DFT results

When scandium indium nitride (Sc2InN3) (I4/mmm) (+1.5% biaxial strain in the (001) plane) is calculated with DFT (PBEsol) (remark: without LO-TO splitting), the top optical phonon is 580 cm⁻¹. When NiRu (R-3m) is calculated with r2SCAN meta-GGA, the volume is 12.2 Å³ per atom. When indium copper antimonide (InCu2Sb) (P-6m2) is calculated with LDA (VWN), the computed band gap is 0.00 eV. When Ga2 Ge1 Mg1 N4 (I-4) is calculated with HSE06@PBE, the computed smallest direct gap is 3.268 eV.